DFT results

With LDA, we obtain for the (11-20) facet of ordered GaP₀.₅Sb₀.₅ [R3m] (film thickness 8.1 Å) a specific surface energy of 0.6 J/m².
Calculations on Se₅S [C2] with MACE-MPA-0+D3(BJ) (machine-learned potential) (remark: doubtful: it relaxed to a cell whose proportions differ from the given one's by over 8%) yield a bulk modulus B of 19 GPa.
With LDA, we obtain for BST50 [Fm-3m] (remark: doubtful: the cell and its end members may not have kept one structure) an enthalpy of mixing ΔH_mix from the I4/mcm end members SrTiO₃ and BaTiO₃ of 9.433 meV per atom.
With r²SCAN, we obtain for the (001) surface of AuSn2Sb2 [C2/c] (13.0 Å film) (remark: doubtful: it includes the strain energy of another functional's geometry) a specific surface energy of 0.3 J/m².